[TASK on r2SCAN geometries] InP (space group F-43m) doped with 6.1×10²⁰ cm⁻³ Be occupying 3.12% of the In sublattice, periodic array of neutral dopants, at the undoped r2SCAN+rVV10 lattice, no spin-orbit coupling (remark: not checked against measurements): Fermi level below the valence band edge = 0.176 eV, Fermi level below the conduction band edge = 1.989 eV
[r2SCAN+rVV10] α-cristobalite SiO2(101) with 4.9 single Si-OH groups per nm², reaction O-Hf(C5H5)(NMe2)2* + O3 → O-Hf(NMe2)2(C5H5O3)* (oxidant's insertion; following O-H* + HfCp(NMe2)3 → O-Hf(C5H5)(NMe2)2* + HNMe2; the grafted Hf is bonded to one O of the surface), 1.63 nm² cell (remark: not checked against measurements; a lower path may exist; a spin crossing wasn't calculated; an electron probably moves on adsorption; its electronic state is in doubt; one determinant describes ozone poorly; the surface has already gained unpaired spins): activation barrier (from the adsorbed state) = 0.47 eV
[transition-state theory on optB88-vdW//r2SCAN+rVV10] pristine W(110), reaction MoCl5 → MoCl4* + Cl* at a full inhibitor layer of methanethiol (bound by MeSH → CH3S* + ½ H2; 8.1 per nm²), less one molecule per cell,, 1.48 nm² cell, gas at 10 Pa (remark: not checked against measurements; each molecule is taken to wait as the bound ion; the adsorbed precursor is ionized, so this holds only at about one per cell; the reference layer relaxed to a lower form; with estimated vibrations): log10 of the rate constant of the reaction from the adsorbed state in s⁻¹ (400 °C) = 1.8
[PBEsol] titanium carbide [Fm-3m, no. 225], random distribution of H on the C sublattice, 2.9 per 100 lattice sites, or 6% of the C sites: density = 4.95 g/cm³, volume change from the perfect crystal with as many sites (uncertain by 0.5 points or more) = 0.1 %
[scalar-relativistic r2SCAN] isolated Cu⁰–Hg⁰ atom pair, lowest electronic state found, spin-unrestricted: expectation value of S² (0.8 Å apart) = 0.76, expectation value of S² (0.9 Å apart) = 0.76, expectation value of S² (1 Å apart) = 3.76, expectation value of S² (1.1 Å apart) = 0.76, expectation value of S² (1.2 Å apart) = 0.77, expectation value of S² (1.3 Å apart) = 0.76
[r²SCAN] 4H-silicon carbide, complex formed by interstitial C and H at an interstitial site, 4H polytype, charge 0, Cs symmetry, local vibrational mode: the 6th highest of 7 (remark: may lie within the host's longitudinal optical band): angle of the motion from the c axis (for the defect's C) = 90 degrees
[ωB97X-D3(BJ)] transition state of the gas-phase reaction MoOF4 + SiH(OSiH3)3 → MoO(Si(OSiH3)3)F3 + HF, singlet path; second reactant: a molecular model of a hydride; surface modeled: silica (remark: another of the model's groups binds in the highest saddle, which may lie too low): H-F distance (forming bond) = 1.21 Å, H-F Mayer bond order (forming bond) = 0.38
[ωB97M-V//ωB97X-D3(BJ)] the gas-phase dissociation iPr-fmd → CH3CHNCHNCH(CH3)2 + CH3, parent molecule: the neutral radical of the N,N'-diisopropylformamidinato ligand (remark: not checked against measurements): bond dissociation energy at 0 K = 1.11 eV
[PBEsol] NbOI2-type monolayer NbOI2, at +2% strain along the metal-oxygen chain axis with the other axis held, relaxed from a polar start (remark: not checked against measurements): valence band maximum relative to the vacuum above = -5.242 eV, conduction band minimum relative to the vacuum above = -4.357 eV
[ωB97M-V//ωB97X-D3(BJ)] electron-impact cracking of RhF2Cl gas to RhF2⁺ + Cl + 2e⁻ (remark: not checked against measurements): thermochemical threshold energy at 0 K = 12.63 eV
[HSE06 ΔSCF] HfO2/SiO2/Si0.75Ge0.25(001) (channel strained to Si), Si atom (bonded to 2 Si at 2.39 to 2.45 Å and 1 Ge at 2.46 Å; 0.0 Å from the defect's centre; 0.1 Å into the Si0.75Ge0.25 from the Si0.75Ge0.25/SiO2 interface at the channel's upper face) at a Si dangling bond (backed by two Si and one Ge) (charge -1; 0.1 Å into the Si0.75Ge0.25 from the Si0.75Ge0.25/SiO2 interface at the channel's upper face) in a stack (remark: atoms' shifts narrowly missed their lab check; one small model of the interface; the alloy is an ordered stand-in; the frozen core made Si's shifts 12% too large in test molecules): core-level Si 2p binding-energy shift (relative to the same atom without the defect) = -1.41 eV
[r²SCAN] beta-Si3N4 [P63/m], Ge on N's site, charge +3, on the N site with 3 Si at 1.73 to 1.74 Å (remark: such values missed their lab check; the frozen core may make Si's shifts 10 to 20% too large): initial-state Si 2p binding-energy shift from the perfect crystal (mean over 2 atoms 2.1 Å from the defect's centre) = 1.57 eV, initial-state Si 2p binding-energy shift from the perfect crystal (one atom 2.6 Å from the defect's centre) = 2.32 eV, initial-state Si 2p binding-energy shift from the perfect crystal (mean over 2 atoms 3.5 Å from the defect's centre) = 1.77 eV
[r2SCAN+rVV10//rev-vdW-DF2] reaction Ru(Me-amd)(CO)2* → Ru(Me-amd)(CO)* + CO* on Ru/Si-terminated CsCl-type RuSi(110), Me-amd: N,N'-dimethylacetamidinate (remark: this method puts whole depositions too far uphill): reaction energy (each species adsorbed separately) = -0.14 eV
[r2SCAN + T-matrix and Boltzmann transport] alpha-alumina, H at an interstitial site, charge +1, no free-carrier scattering, 1e20 defects/cm³, averaged over directions (remark: this method missed its lab check on dopants that give free carriers; the defect's scattering is probably a little low): reduction of the lattice thermal conductivity at 300 K = 8.0 %, added thermal resistivity at 300 K = 2.2 m K/kW
[DD-RSH-CAM] magnesium oxide, As at an interstitial site (remark: this charge state isn't settled): distance from the As atom to its nearest neighbour, O (charge +3) = 1.74 Å, distance from the As atom to its nearest neighbour, O (charge +1) = 1.97 Å, distance from the As atom to its nearest neighbour, O (charge -1) = 1.76 Å
[r²SCAN] W at the Mo/TiN coincidence phase boundary, (110) plane of Mo against the Ti-terminated (111) plane of TiN, substituting on the most open Mo site, one solute atom per 0.98 nm², matched at 14:13 surface cells, rotated by 0.8°, TiN strained by 0.2% and -2.7% (remark: not checked against measurements; an idealized interface, with no sites tried inside the TiN): segregation energy from a substitutional site in bulk Mo (negative if bound) = 0.03 eV